Simulation summary

At the PBEsol+DMFT level, a neutral Ga-on-Co antisite in BaCoGa4 [Pmma] (24-atom cell) shows a maximum PM-phase persistent d-shell moment of 0.100 μ_B and a largest instantaneous d-electron local moment of 1.367 μ_B.